DFT results

CsCa2InCl6 in R3; DFT-PBEsol; compression modulus: 24 GPa
In3GaTe2SeS in Cm; HSE06+D3(BJ) (remark: without LO-TO splitting); top zone-centre optical mode: 296 1/cm
LaTi2Ge4 in I4/mmm; DFT-r2SCAN; electronic DOS in a window of about ±0.2 eV centered on the Fermi energy: 0.408 states/eV per atom
Cd4HgSSe4 in R3m, (0001) biaxial strain, ε = +0.8%; PET-MAD-S 1.6 (machine-learned potential); volume: 28.6 Å3/atom
ZnAu3 in Pm-3m; DFT (LDA); formation enthalpy: -0.13 eV/atom
BeCdHg2Te4 in P-42m; DFT-HSE06; calculated E_g: 1.17 eV
La3YO in Pm-3m; SevenNet-l3i5 (machine-learned potential); G_VRH: 15.41 GPa; VRH-averaged elastic modulus E: 42.20 GPa; elastic tensor component C11: 80.28 GPa; elastic tensor component C12: 40.46 GPa; elastic tensor component C44: 12.97 GPa; Poisson's ratio (Voigt–Reuss–Hill average): 0.369
Mg2SnGeAs4 in I-4; DFT-r2SCAN; m_e*: 0.10 m_e
Cd3SSeTe in P3m1; DFT-PBEsol; elastic tensor component C44: 12.70 GPa; Poisson's ratio (Voigt–Reuss–Hill average): 0.363; longitudinal sound speed in the polycrystalline material: 3.540 km/s; shear sound speed (polycrystalline): 1.640 km/s; θ_D from elastic constants: 179.3 K
CaFe2S4 in I4/m; HSE03; net spin moment: 0.00 μB per atom
WAu6Sn in P4/mmm; DFT-PBEsol; volume: 17.6 Å3/atom
ScZn4Al in F-43m; DFT (LDA); electronic DOS in a window of about ±0.2 eV centered on the Fermi energy: 0.471 states/eV per atom
Li2InGaS4 in I-4; DFT-PBEsol; wavenumber of the lowest-lying optical phonon at the Brillouin zone centre (negative if imaginary): 94.92 1/cm; average electronic part of the relative permittivity: 5.091; n_∞ (orientational average): 2.256; Δn (n_e − n_o): 0.073
Ge3Si2C in P3m1, (10-10) biaxial strain, ε = +0.5%; SCAN; electronic DOS in a window of about ±0.2 eV centered on the Fermi energy: 0.068 states/eV per atom
Na2Ga2O2SSe in Pm; DFT-r2SCAN (remark: without LO-TO splitting); top zone-centre optical mode: 709 1/cm
PdIrGeSi in P4mm; DFT-PBEsol; formation enthalpy: -0.31 eV/atom